DFT results

[PBEsol] CdZnS₂ (P4/mmm), at the lattice parameters of CdZnSe₂: stiffness matrix element C13 = 37.59 GPa, stiffness matrix element C33 = 61.38 GPa, stiffness matrix element C44 = 36.35 GPa, Poisson's ratio (Hill) = 0.283, longitudinal acoustic velocity (polycrystalline average) = 3.942 km s⁻¹, transverse elastic wave velocity in the polycrystal = 2.168 km s⁻¹
[r²SCAN] SrLa2HfO6 (R-3): stiffness matrix element C13 = 41.51 GPa, stiffness matrix element C33 = 149.6 GPa, stiffness matrix element C44 = 44.82 GPa, Poisson's ratio (Hill) = 0.277, longitudinal acoustic velocity (polycrystalline average) = 5.074 km s⁻¹, transverse elastic wave velocity in the polycrystal = 2.820 km s⁻¹